{"compound": "tetragonal GeS4Si", "space_group": "I-4", "system": "-3% biaxial strain parallel to (100)", "method": "r2SCAN meta-GGA", "cell volume per atom [Å³ per atom]": 22.1}
{"compound": "cubic AlCr4W", "space_group": "F-43m", "method": "PET-OMat-S (machine-learned potential)", "cell volume per atom [Å³ per atom]": 12.9}